When Cu2 O3 Si1 (space group No. 36) is calculated with RS-DDH, the calculated widest gap in the density of states around EF is 3.574 eV and the calculated HOMO-LUMO gap is 3.574 eV. When mercury-site aluminum (Al_Hg) in Cs1 Hg2 In1 Se4 (space group No. 23) (1/8 substitution) is calculated with SG4, the calculated widest gap in the density of states around EF is 1.118 eV and the calculated HOMO-LUMO gap is 0.000 eV.